Calculated properties

With DFT-r2SCAN, we obtain for WMoPt3Al7 in P312 (-4.5% biaxial strain in the (11-20) plane) a relative change in the (11-20) interplanar spacing of 5.290 %.
Calculations on TaWCo6 in P-6m2 (-3.6% biaxial strain in the (11-20) plane) with DFT-PBEsol (remark: doubtful) yield a relative change in the (11-20) interplanar spacing of 3.673 %.